Simulation summary

alpha-Al2O3 in R-3c, no. 167, C incorporated on the O sublattice (C(O)), charge +1, spin 1/2, about C1 symmetry, nucleus: C with 1 O at 1.56 Å and 3 Al at 1.94 to 2.06 Å, part of the defect and with the most spin; r2SCAN on HSE06 geometries (remark: this charge is never the stable one; in a test radical the isotropic part was over 25% off the all-electron value); isotropic ¹³C hyperfine coupling constant 121 MHz; anisotropic ¹³C HFC A_aniso (A∥ = A_iso + 2A_aniso) 72.0 MHz
4H-SiC in P63mc, no. 186, B incorporated on the Si sublattice (B(Si)), 4H polytype, charge 0, spin 1/2, on the hexagonal site of Si, about Cs symmetry, nucleus: C with 3 Si at 1.86 Å, with the most spin; DD-PBE0 on HSE06 geometries; isotropic ¹³C hyperfine coupling constant 71.2 MHz; anisotropic ¹³C HFC A_aniso (A∥ = A_iso + 2A_aniso) 49.2 MHz; site spin magnetisation (Voronoi-cell integration) 0.541 electrons
C in Fd-3m, no. 227, nitrogen–vacancy centre (N(C)–V(C)), charge -2, spin 1/2, about Cs symmetry, nucleus: C with 4 C at 1.48 to 1.55 Å, 1.48 Å from the atom with the most spin, mean of 2 alike; DD-PBE0 on HSE06 geometries; isotropic ¹³C hyperfine coupling constant -14.4 MHz; anisotropic ¹³C HFC A_aniso (A∥ = A_iso + 2A_aniso) 0.92 MHz; site spin magnetisation (Voronoi-cell integration) -0.004 electrons
quartz (SiO2) in P3221, no. 154, defect pair of C incorporated on the O sublattice and Mg incorporated on the Si sublattice (C(O)–Mg(Si)), charge 0, spin 1, about C1 symmetry, nucleus: C with 1 O at 1.35 Å and 1 Si at 1.84 Å, part of the defect and with the most spin; HSE06 (remark: the ground state is unsure); isotropic ¹³C hyperfine coupling constant 191 MHz; anisotropic ¹³C HFC A_aniso (A∥ = A_iso + 2A_aniso) -39.1 MHz; site spin magnetisation (Voronoi-cell integration) 1.566 electrons; s contribution to the site's PAW-sphere spin magnetisation 0.080 electrons; PAW-sphere p spin population of the atom 0.785 electrons
diamond cubic Si in Fd-3m, interstitial C next to interstitial N, charge 0, spin 1/2, about Cs symmetry, nucleus: C with 3 Si at 1.79 to 1.84 Å, part of the defect and with the most spin; r2SCAN on HSE06 geometries (remark: in a test radical the isotropic part was over 25% off the all-electron value); isotropic ¹³C hyperfine coupling constant 94.1 MHz; anisotropic ¹³C HFC A_aniso (A∥ = A_iso + 2A_aniso) 49.4 MHz
c-BN, C incorporated on the B sublattice (C(B)), charge 0, spin 1/2, about C3v symmetry, nucleus: C with 3 N at 1.46 Å, part of the defect and with the most spin; DD-PBE0 on HSE06 geometries (remark: this charge is never the stable one); isotropic ¹³C hyperfine coupling constant 200 MHz; anisotropic ¹³C HFC A_aniso (A∥ = A_iso + 2A_aniso) 70.9 MHz; site spin magnetisation (Voronoi-cell integration) 0.548 electrons